Computed values

θ-aluminium oxide, vacancy-Ga pair (V$_{Al}$–Ga$_{Al}$), charge -2, spin 1/2, on the Al site with 4 O at a mean 1.77 Å and the Al site with 4 O at a mean 1.77 Å, about C1 symmetry, nucleus: O with 2 Al at 1.89 to 1.90 Å, with the most spin by HSE06 hybrid DFT -> isotropic ¹⁷O hyperfine coupling a -47.8 MHz, axial ¹⁷O hyperfine coupling b (A∥ = a + 2b) -133 MHz, quadrupole coupling eQVzz/h of ¹⁷O -15.5 MHz, field-gradient asymmetry η 0.24, net spin on the atom (in its Voronoi cell) 0.901 electrons, net s spin on the atom (in its PAW sphere) 0.013 electrons
amorphous phase of In-Ga-Zn-O with 1:3:2 cation stoichiometry, Ga atom (bonded to 5 O; 2.34 Å from the defect) at interstitial H (charge +1; as a hydroxyl; nearest metals Ga at 2.3 Å, Ga at 2.4 Å, Zn at 2.5 Å, Zn at 2.9 Å and Ga at 3.1 Å) by LAK on r2SCAN geometries (remark: such values missed their lab check; a learned potential made the glass; includes a lasting rearrangement of the glass) -> quadrupole coupling C_Q of ⁷¹Ga 12.0 MHz
initially bare Au(111), after adsorbing 6.9 Cl per nm², reaction 1/2 Cl2(g) → Cl(surface), 0.87 nm² cell by rev-vdW-DF2//r2SCAN+rVV10 (remark: r2SCAN+rVV10 missed its lab check; a rebuilt layer, which a real surface needn't reach) -> mean reaction energy (from zero up to this coverage) -0.99 eV, mean reaction energy (from 4.6 per nm² up to this coverage) -0.91 eV
Co atom inserted into amorphous GeS$_{2}$, net charge 0, mean of the cells by r2SCAN meta-GGA (remark: a learned potential made the glass; charge or spin leaves the guest in some cells; an electronic state is unsure) -> Bader charge of Co (at the transition state of migration) 0.81 e, net spin moment (at the transition state of migration) 3 μB, distance from Co to its nearest atom (at the transition state of migration) 2.19 Å, strain energy of the glass (at the transition state of migration) 1.95 eV
wurtzite ZnO (space group P63mc), Cu on Zn's site next to In on Zn's site, in its lowest form at each charge by HSE06 hybrid DFT (remark: not checked against measurements) -> relaxation volume (charge +1, Fermi level at the valence band top) 8.1 Å³, relaxation volume (charge +1, Fermi level at the conduction band bottom) 10.7 Å³, slope of the formation energy with tensile biaxial strain in the (001) plane (charge +1, Fermi level at the valence band top) -125 meV/%, slope of the formation energy with tensile strain under uniaxial stress along [100] (charge +1, Fermi level at the valence band top, minimum over orientations) -51 meV/%, slope of the formation energy with tensile strain under uniaxial stress along [100] (charge +1, Fermi level at the valence band top, maximum over orientations) -26 meV/%
gas-phase dissociative ionization e⁻ + ZrCp(NMe2) → ZrCp + NMe2⁺ (rearranged) + 2 e⁻ by CCSD(T)//ωB97X-D3(BJ) (remark: not checked against measurements; a ground state's spin is unsure) -> thermochemical threshold energy at 0 K 9.74 eV
beta-gallia, Mg-Hf pair (Mg$_{Ga}$–Hf$_{Ga}$), ground-state structure at each charge state q by HSE06 hybrid DFT (remark: not checked against measurements) -> relaxation volume (charge +1, Fermi level at the valence band top) 11.9 Å³, relaxation volume (charge +1, Fermi level at the conduction band bottom) 19.3 Å³
hafnium orthosilicate (space group No. 141), Si-Si pair (Si$_{Hf}$–Si$_{Hf}$), charge +2, C1 symmetry, atom: the other of the defect's two Si, with 4 O as neighbours by r2SCAN meta-GGA (remark: further local modes may be missing) -> single-atom (Einstein) wavenumber (stiffest axis, with all other atoms held) 750 cm-1, single-atom (Einstein) wavenumber (middle axis, with all other atoms held) 647 cm-1, single-atom (Einstein) wavenumber (softest axis, with all other atoms held) 559 cm-1
one Pt atom dissolved in the fluorosilicate dielectric (SiOF) with 7% F, defect charge +2, energetically preferred site of each cell, arithmetic mean over cells by r2SCAN meta-GGA (remark: this method missed its lab check; the glass is a bond-switching model) -> distance from Pt to its nearest atom 2.04 Å
wurtzite aluminium nitride, Y-Si pair (Y$_{Al}$–Si$_{Al}$), charge -1, atom: Y with 5 N at 2.16 to 2.94 Å and 1 Si at 2.72 Å, part of the defect by PBEsol ΔSCF on r2SCAN geometries (remark: such values missed their lab check, which had only other elements) -> core-level Y 3d binding-energy shift (relative to Y on Al's site at charge 0) -1.19 eV
wurtzite GaN (space group P63mc), Os on Ga's site, charge +2, spin 1/2, about Cs symmetry, nucleus: N with 1 Os at 1.88 Å and 3 Ga at 2.02 to 2.06 Å, 1.88 Å from the atom with the most spin, mean of 2 alike by PBEsol on HSE06 geometries -> isotropic ¹⁴N hyperfine coupling a -0.02 MHz, axial ¹⁴N hyperfine coupling b (A∥ = a + 2b) 3.74 MHz, quadrupole coupling eQVzz/h of ¹⁴N 0.60 MHz, net spin on the atom (in its Voronoi cell) 0.074 electrons
clean TiN(100) surface, ordered monolayer of the carboxylic acid C12H24O3 (R-COOH → RCOO* + ½ H2, R = 11-hydroxyundecyl) by BEEF-vdW on rev-vdW-DF2 geometries (remark: this kind of calculation missed its lab check) -> packing density with the lowest energy per molecule (out of 3.2, 3.74 and 4.48) 4.48 molecules/nm²
Pt(111) (clean surface), surface Pt atom (bonded to 9 Pt, and to W of the adsorbate; 0.1 Å above the adsorbate-free surface's top heavy atom; Pt-Pt 2.74 to 2.86 Å, Pt-adsorbate W 2.89 Å) beside the adsorbed product of the step W(CO)5* → W(CO)4* + CO* (earlier: W(CO)6 dissociates at its bond to CO), surface coverage 0.94 nm⁻² by PBEsol ΔSCF on r2SCAN+rVV10 geometries (remark: its lab check passed, but had no case like this; the program warned about the relaxation's electronic state; the product may have lower forms) -> core-level Pt 4f7/2 binding energy (from the Fermi level, calibrated to one measured line) 70.86 eV, core-level Pt 4f7/2 binding-energy shift (relative to the substrate's own line) -0.20 eV
amorphous As2Se3, reaction As-As + HF → As-F + H-As of one molecule with one As-As bond, at one 2.55 Å bond picked for a low transition state, with the attacked As bonded to 2 Se and 1 As, and the leaving As to 2 Se and 1 As at angles of 101° and 103° to the bond by r2SCAN+rVV10 (remark: this method missed its lab check on reaction energies; a learned potential made the glass) -> reaction energy (from the free gas and the empty glass, negative if favourable) 0.06 eV
amorphous Si$_{3}$N$_{4}$ surface terminated with 4.3 NH$_{2}$ and 4.3 NH groups per nm², band of the N-H stretch of hydrogen-bonded NH bonded to two Si (one mode per cell) at the reacting site before the step N-H* + Hf(NMe2)4 → N-Hf(NMe2)3* + HNMe2, 1.2 nm² surface cell by rev-vdW-DF2 (remark: one small patch, and a learned potential made the glass) -> mean length of the stretching bonds 1.027 Å
diffusive transport of rhenium in the bulk of iridium by RPBE (remark: the same calculation in r2SCAN missed its lab check; not relaxed in its magnetic state) -> energy of the pair of substitutional Re and a vacancy on Ir sites above the most stable state of Re there 1.53 eV
α-cristobalite SiO2(101) with 4.9 single silanols per nm², band of the O-H stretch of hydrogen-bonded OH bonded to Si (2 modes per cell) at the reacting site before the step Hf-O-H* + ZnEt2 → Hf-O-ZnEt* + C2H6 (earlier: HfCl4 binds at O-H and loses Cl as HCl, then H2O replaces the grafted group's Cl with OH, releasing HCl (three times)), 1.6 nm² cell by r2SCAN+rVV10 (remark: such values missed their lab check in r2SCAN+rVV10) -> harmonic wavenumber of the band's lowest mode 3331 cm-1, harmonic wavenumber of the band's highest mode 3359 cm-1, harmonic wavenumber (as seen by a field normal to the surface) 3355 cm-1, harmonic wavenumber (as seen by a field parallel to the surface) 3336 cm-1
interstitial H in amorphous In-Al-Zn oxide (In:Al:Zn = 3:1:2), 154-atom sample no. 1 by HSE06 (relaxed in HSE06) (remark: a learned potential made the glass; not checked against measurements; the RPA puts such levels lower in energy) -> transition level below conduction band (+1/-1, between each charge's most stable site, counting only the hydride at -1) -0.85 eV, transition level below conduction band (+1/-1, between each charge's most stable site) -0.50 eV
polar orthorhombic ZrO$_{2}$ (S.G. 29, Pca21), 3.12% O site vacancies, uncompensated, (001)-oriented film under -2% in-plane biaxial strain, Zr$_{32}$O$_{62}$ cell, homogeneous switching through the tetragonal structure by HSE06 on r2SCAN+rVV10 geometries -> calculated band gap (at the transition state) 1.99 eV
chlorine incorporated in place of oxygen in an amorphous In-Zn-O network (In-to-Zn ratio of 1 to 3), O site originally coordinated by three Zn at 1.97, 1.99 and 2.06 Å and one In at 2.22 Å by HSE06 (relaxed in HSE06) (remark: a learned potential made the glass; not checked against measurements; one site in one model) -> Fermi level, counted upwards from the conduction band minimum, at which the ion takes two electrons and parts into a neutral O vacancy and a distant ion (charge +1) 0.94 eV
protolytic cleavage of a ligand from TiF$_{4}$ by CH$_{3}$C(O)OH yielding Ti(CH$_{3}$C(O)O)F$_{3}$ and HF in the gas phase by ωB97M-V//ωB97X-D3(BJ) -> Eckart tunneling factor at the highest transition state (100 °C) 1, Eckart tunneling factor at the highest transition state (200 °C) 1, Eckart tunneling factor at the highest transition state (300 °C) 1, Eckart tunneling factor at the highest transition state (400 °C) 1
bare Si(100), with buckled dimers (p(2×2)), Cl atom (in Cl3Mo; bonded to Mo, and to Si of the surface; one of 2 alike) of reacted MoCl5 (split into Cl3Mo (on Si) and 2 × Cl (on Si)), coverage 0.85 per nm² by r2SCAN ΔSCF on r2SCAN+rVV10 geometries (remark: its lab check passed, but had no case like this; other products may be lower) -> core-level Cl 2p3/2 binding energy (from the vacuum level of the adsorbate-free surface, calibrated to one measured line) 204.01 eV
baddeleyite-type hafnium dioxide, Si-Sc pair (Si$_{Hf}$–Sc$_{Hf}$), charge -2, spin 1/2, about C1 symmetry, nucleus: Hf with 7 O at 2.03 to 2.25 Å, 3.44 Å from the atom with the most spin by HSE06 hybrid DFT -> net spin on the atom (in its Voronoi cell) 0.009 electrons, net p spin on the atom (in its PAW sphere) 0.001 electrons, net d spin on the atom (in its PAW sphere) 0.010 electrons
a-In-Zn-O (cation ratio In:Zn = 1:2), O atom (bonded to 1 In and 2 Zn; to 1 In and 3 Zn without the defect; 2.16 Å from the defect) at an O vacancy holding one H (charge +1; as H on metal; the missing O was bonded to 1 In and 3 Zn; nearest metals Zn at 1.9 Å, Zn at 1.9 Å, In at 2.4 Å, Zn at 2.8 Å and In at 3.0 Å) by LAK on r2SCAN geometries (remark: such values missed their lab check; a learned potential made the glass; includes a lasting rearrangement of the glass) -> quadrupole coupling C_Q of ¹⁷O 3.68 MHz